DFT results

According to MS-B86bl, V<sub>3</sub>Cu in Cmmm (external pressure of 10 GPa) has a cell volume per atom of 12.2 Å3/atom. At the PBEsol level, SrAgO2 in C2/m (-1.2% uniaxial strain along [001]) shows a lowest ω<sub>opt</sub>(Γ) (< 0 if imaginary) of 61.89 cm^-1.